Computed values

Compound & System & Theory & Remark & Computed in-gap impurity band centroid above the valence band edge [eV] & Computed minimum energy E$_{min}$ of the impurity-derived gap states (vs. VBM) [eV] & Computed E$_{top}$ − E$_{VBM}$ for the impurity band in the gap [eV] & Occupied fraction of the impurity-derived gap states [%] & Degree of localisation on Os of the impurity band in the gap [%] & Fraction of the in-gap impurity band localized on the nearest neighbors of Os [%] \\
\hline
Os-substituted 2H-MoSe$_2$ (P63/mmc, 4.17% of Mo replaced, N_Os = 6.7×10²⁰ cm⁻³) & 3D bulk layered phase, charge-neutral ordered dopants, undoped r2SCAN+rVV10 cell, mm2 dopant site, no spin-orbit & LAK on r²SCAN+rVV10 geometries & not checked against measurements; another form is close in energy, and other methods may prefer it & 0.45 & 0.32 & 0.52 & 100 & 22 & 10 \\